{"formula": "o-hafnium oxide", "sg": "Pca21", "case": "native O interstitial complexed with Hf-site Ti, charge +1, spin 1/2, about C1 symmetry, nucleus: O with 1 Ti at 1.99 Å and 2 Hf at 2.09 to 2.12 Å, 3.34 Å from the atom with the most spin", "xc": "HSE06 hybrid DFT", "remark": "this charge is never the stable one; the electron may be partly the host's own", "p contribution to the site's PAW-sphere spin magnetisation [electrons]": 0.017}
{"formula": "α-Al2O3", "sg": "R-3c", "case": "Pd on Al's site, charge 0, spin 1/2, about C1 symmetry, nucleus: O with 3 Al at 1.83 to 1.97 Å and 1 Pd at 1.98 Å, 1.98 Å from the atom with the most spin", "xc": "HSE06 hybrid DFT", "p contribution to the site's PAW-sphere spin magnetisation [electrons]": 0.012}
{"formula": "monoclinic zirconia", "case": "Zr-site Fe, charge -2, spin 2, about C1 symmetry, nucleus: O with 3 Zr at 2.11 to 2.21 Å and 1 Fe at 2.24 Å, 2.24 Å from the atom with the most spin, mean of 2 alike", "xc": "HSE06 hybrid DFT", "p contribution to the site's PAW-sphere spin magnetisation [electrons]": 0.015}
{"formula": "HfZrO4", "sg": "Pc", "case": "Ti on Hf's site next to Y on Zr's site, polar orthorhombic phase, Hf and Zr in alternate (001) planes, charge 0, spin 1/2, about C1 symmetry, nucleus: O with 2 Hf at 2.02 to 2.19 Å and 1 Zr at 2.16 Å, 4.96 Å from the atom with the most spin", "xc": "HSE06 hybrid DFT", "remark": "a lower, rearranged state exists", "p contribution to the site's PAW-sphere spin magnetisation [electrons]": 0.020}